r²SCANh gives Ge32NbSi31 (P-43m) a D_calc of 3.98 g/cc and an energy above the convex hull of competing phases of 80 meV/atom. DFT (r2SCAN) gives ZnHf4N3 (P63/mmc) a D_calc of 12.61 g/cc, an energy above the convex hull of competing phases of 62 meV/atom, a cohesion energy of 6.63 eV per atom and a density of states at the Fermi energy of 0.32 per eV per atom. DFT (r2SCAN) gives Rh2Y2Zn (Immm) a D_calc of 7.54 g/cc, an energy above the convex hull of competing phases of -14 meV/atom, a cohesion energy of 4.93 eV per atom and a density of states at the Fermi energy of 0.49 per eV per atom. hybrid DFT (HSE06) gives NdCuS2 (P21/c) a D_calc of 5.65 g/cc and an energy above the convex hull of competing phases of -30 meV/atom.